Simulation summary

Formula  Space group  System  Functional  Result
Hf6CN5  #164  [1-100] axis strained uniaxially by -0.5%  r2SCAN meta-GGA  mean transverse strain 0.134 %
Co4WTi  #216  -  DFT (PBE)  density 10.71 g/cm³; mean distance to the nearest neighbour 2.471 Å; lattice constant a 6.619 Å; mean distance from the W site to its 16 nearest neighbours 2.775 Å
PbFe2BaO6  #123  -  RPBE  net moment 0.72 μB/atom
CuNa2CsSe2  #99  constrained to the CsNa2CuTe2 lattice  r2SCAN meta-GGA  calculated smallest direct gap 0.878 eV